Calculated properties

initially bare rutile-phase SnO2(110) with O replaced by Br (2 Br per O) at an areal density of 0.8 O nm⁻², simulation cell with a 1.29 nm² cross-section parallel to the surface by r2SCAN+rVV10 (remark: from a provisional projection; sensitive to the slab's thickness) → mean ICOHP for Br-Sn pairs where the added Br binds to 2 Sn -3.42 eV, mean ICOBI per Br–Sn bond, added Br with 2 Sn neighbors 0.49